Sn3CdPb2S6 (space group #12)
functional: DFT (r2SCAN)
remark: doubtful
me*: 0.19 m_0

AuPd2Pt (space group #123), (001)-plane biaxial strain: +2%
functional: DFT (PBEsol)
remark: doubtful
energy relative to the unstrained structure: 5.180 meV per atom

AuCuAgI2Br2 (space group #39)
functional: PET-OMat-S (machine-learned potential)
mean atomic volume: 32 Å^3/atom

ZnCuPdLa (space group #160)
functional: DFT (PBEsol)
minimum optical phonon frequency ω_min at the Γ point (imaginary modes negative): 86.83 cm^-1

C16H11IO (space group #1)
functional: r²SCAN+rVV10+SOC
calculated minimum direct band gap: 2.194 eV

IrCoNi2Al4 (space group Amm2)
functional: PET-OMat-S (machine-learned potential)
minimum optical phonon frequency ω_min at the Γ point (imaginary modes negative): 118.1 cm^-1

RbCuWO4 (space group I-4)
functional: hybrid DFT (HSE06)
calculated E_gap: 3.1 eV

Zn3As2 (space group P-3m1), on the lattice of Zn3Sb2
functional: DFT (r2SCAN)
density of states within about 0.2 eV of the Fermi energy: 0.229 states/eV per atom

Ag3Y2LaMg3 (space group #38)
functional: DFT (r2SCAN)
density of states within about 0.2 eV of the Fermi energy: 0.801 states/eV per atom

C6H12AgN2O8 (space group #2), (001)-plane biaxial strain: +1.2%
functional: r²SCAN+D3(BJ)
mean atomic volume: 9 Å^3/atom

Al5YB2N8 (space group #156)
functional: DFT (PBEsol)
me*: 0.58 m_0

GaNiMgO4 (space group #74), (100)-plane biaxial strain: -0.5%
functional: PBEsol+DMFT
calculated E_gap: 0.0 eV

ordered NbZrSe3.5Te0.5 (space group #6)
functional: vdW-DF
remark: doubtful: it includes the strain energy of another functional's geometry
formation enthalpy: -1.0 eV atom⁻¹

Sn4Ge2S3Te3 (space group P2/m), at 3 GPa
functional: DFT (PBEsol)
mean atomic volume: 25 Å^3/atom

RhCo (space group #129)
functional: DFT (PBEsol)
formation enthalpy: 0.1 eV atom⁻¹

PdNi2Co (space group #123), (001)-plane biaxial strain: -2%
functional: DFT (PBEsol)
mean atomic volume: 11 Å^3/atom